Simulation summary

Cd substituting for Ge in Fe2CoGe (space group F-43m) (1 in 8) was studied in r2SCAN-L, where its density of states within about 0.4 eV of the Fermi level equals 0.629 states/eV per atom, its spin polarisation near the Fermi level equals -9.85 %, its net spin moment of the cell equals 41.79 μB and its largest spin moment on one atom equals 2.664 μB.
Sc$_2$SbSe (space group Pnma) was studied in DFT (LDA), where its density of states within about 0.4 eV of the Fermi level equals 0.516 states/eV per atom.
Within DFT-PBEsol, AgInSn (space group P2/m) is found to have a density of states within about 0.4 eV of the Fermi level of 0.369 states/eV per atom.
A neutral Rh vacancy in Ta2Nb5Rh (space group I4/mmm) (32-atom cell) was studied in r2SCAN+SOC, where its density of states within about 0.4 eV of the Fermi level equals 0.895 states/eV per atom.
A neutral Br vacancy (site 1 of 2) in WTlOBr4 (space group C2/m) (28-atom cell) was studied in r2SCAN+rVV10, where its density of states within about 0.4 eV of the Fermi level equals 0.578 states/eV per atom.
A sulfur-on-oxygen substitution (SO) in Hf$_2$Zr$_2$C$_3$O (space group R$\bar{3}$m) (site fraction 1/4) was studied in DFT-r2SCAN, where its density of states within about 0.4 eV of the Fermi level equals 0.293 states/eV per atom.
V$_5$Pd (space group Cmmm) was studied in DFT-HSE06, where its density of states within about 0.4 eV of the Fermi level equals 0.675 states/eV per atom.
Within DFT-PBEsol, an aluminum-on-nickel substitution (AlNi) (12-fold site) in TiNi$_{12}$ (space group I4/mmm) (site fraction 1/24) is found to have a density of states within about 0.4 eV of the Fermi level of 1.537 states/eV per atom, a spin polarisation near the Fermi level of -27.67 %, a net spin moment of the cell of 6.184 μB and a largest spin moment on one atom of 0.422 μB.
Within DFT-PBEsol, Cl substituting for F in AgCrTeF2 (space group P2/m) (1 in 12) is found to have a density of states within about 0.4 eV of the Fermi level of 0.264 states/eV per atom, a spin polarisation near the Fermi level of 56.96 %, a net spin moment of the cell of 20.31 μB and a largest spin moment on one atom of 2.844 μB.
Within DFT (LDA), HfMoPt4Si6 (space group Pm) is found to have a density of states within about 0.4 eV of the Fermi level of 0.284 states/eV per atom.
Within DFT-HSE06, a mercury-on-gallium substitution (HgGa) in Co$_3$GaAl$_2$ (space group P4/mmm) (site fraction 1/4) is found to have a density of states within about 0.4 eV of the Fermi level of 0.181 states/eV per atom.
A lead-on-aluminum substitution (PbAl) in Ca$_2$Cu$_4$Zn$_3$Al (space group P$\bar{4}$m2) (site fraction 1/4) was studied in DFT-HSE06 (remark: doubtful: the cells may differ in a second way, such as a distortion that only some of them made, so their differences needn't come from the stated change), where its density of states within about 0.4 eV of the Fermi level equals 0.371 states/eV per atom.